We ran r2SCAN+rVV10 on C4H12Cu3N20 (P-1) and found that its depth of the other spin channel's band edge below the valence band maximum is 0.01 eV and its spin splitting between the conduction band edges is 2.48 eV.
When CsNiPuS$_3$ (Cmcm) is calculated with r2SCAN+rVV10, the depth of the other spin channel's band edge below the valence band maximum is 0.49 eV and the spin splitting between the conduction band edges is 1.27 eV.
When Cr(SH)S (Pnma) is calculated with r²SCAN, the depth of the other spin channel's band edge below the valence band maximum is 0.43 eV and the spin splitting between the conduction band edges is 0.53 eV.
When LiV$_2$I$_6$ (C2) is calculated with r2SCAN+U+rVV10, the depth of the other spin channel's band edge below the valence band maximum is 0.62 eV and the spin splitting between the conduction band edges is 1.43 eV.
When CsRh(HF$_2$)F$_4$ (P-1) is calculated with r²SCAN, the depth of the other spin channel's band edge below the valence band maximum is 0.26 eV and the spin splitting between the conduction band edges is 1.43 eV.
When C$_{12}$H$_8$CuN$_4$S$_2$ (C2/c) is calculated with r2SCAN+rVV10, the depth of the other spin channel's band edge below the valence band maximum is 0.02 eV and the spin splitting between the conduction band edges is 0.77 eV.
When Cs$_4$La$_3$CeTe$_8$ (R-3m) is calculated with r2SCAN+rVV10, the depth of the other spin channel's band edge below the valence band maximum is 0.78 eV and the spin splitting between the conduction band edges is 0.08 eV.
We ran r2SCAN+U on elpasolite Cs$_2$NaPuCl$_6$ and found that its depth of the other spin channel's band edge below the valence band maximum is 1.86 eV and its spin splitting between the conduction band edges is 1.68 eV.